First-principles data

We ran r²SCAN with HSE06 band edges on F at the O position (FO) in rutile (titanium dioxide) (at the defect's most favorable μ limit) (remark: further charges may be stable) and found that its charge-state +1 formation energy (EF at the VB maximum) is -2.92 eV and its charge-state 0 formation energy (EF at the VB maximum) is 0.28 eV.
When Ge at the In position (GeIn) in In3Ru [No. 136] (4c site (0, 0.5, 0), most favorable growth conditions for this defect) is calculated with r²SCAN with HSE06 band edges, the charge-state +1 formation energy (EF at the VB maximum) is -0.10 eV and the charge-state 0 formation energy (EF at the VB maximum) is 0.46 eV.